First-principles data

HZO [Cmmm, #65], point defect H_O, Wyckoff 4g, CN = 1 (Hf) + 2 (Zr), ⟨d⟩ = 2.10 Å, μ = μ(pure element) for each species by rev-vdW-DF2 with HSE06 band edges (remark: not checked against measurements) -> defect formation enthalpy with the Fermi energy at midgap 4.18 eV, favored charge state for the Fermi level at the gap center 1 e
Ru(0001), with a quarter layer of O in hcp hollows (2×2), surface Ru atom (bonded to 9 Ru, and to N of the adsorbate; 1.2 Å below the adsorbate-free surface's top heavy atom) beside intact adsorbed BuNH2, coverage 0.99 per nm² by r²SCAN on r²SCAN+rVV10 geometries -> Q_Bader of Ru (ground state) 0.14 e, atoms-in-molecules (AIM) charge on Ru with the core vacancy present and its charge counted -0.16 e